DFT results

r2SCAN+rVV10 run on La2NiAu2 in C2/m, (010) surface, 8.0 Å film finished: calculated band gap E_g = 0.00 eV